Computed values

Cu2NiSnO4 (copper nickel tin oxide) [P2/m, No. 10], Va_Ni (q = 0) defect, 32-atom cell; DFT-HSE06; calculated widest gap in the density of states around EF: 0.942 eV; calculated energy gap between occupied and unoccupied states: 0.000 eV; net magnetic moment of the simulation cell (spin only): 4 Bohr magnetons; largest atomic spin magnetic moment: 1.733 Bohr magnetons